tungsten(VI) chloride in #164
functional: HSE06
ε_inf: 4.12
refractive index: 2.03
optical anisotropy Δn: 0.104
sub-bandgap reflectance: 0.116
high-frequency polarizability α∞: 21.5 Å³ per formula unit

BaSnN2 in I-42d
functional: HSE06
ε_inf: 5.87
refractive index: 2.42
optical anisotropy Δn: 0.139
sub-bandgap reflectance: 0.173
high-frequency polarizability α∞: 11.0 Å³ per formula unit

rhombohedral chromic chloride in #148
functional: r2SCAN+U+rVV10 and HSE06
ε_inf: 3.72
vibrational part of the static dielectric constant: 1.28
refractive index: 1.93
optical anisotropy Δn: 0.232
sub-bandgap reflectance: 0.101
high-frequency polarizability α∞: 10.1 Å³ per formula unit
expt.: CrCl3 (C2/m): refractive index 2 (at 589 nm, only one index listed)

Zn2SiO5 in Imm2
functional: HSE06
ε_inf: 2.61
refractive index: 1.62
optical anisotropy Δn: 0.066
sub-bandgap reflectance: 0.055
high-frequency polarizability α∞: 9.05 Å³ per formula unit